Formula; Symmetry; Case; Functional; Density of electronic states g(E) within roughly 0.4 eV on either side of the Fermi level [states/eV per atom]
NbMo₂ReS₈; Pmm2; As_S (next to 1 Mo and 2 Re), 1-in-16 replacement; r2SCAN+D3(BJ); 0.272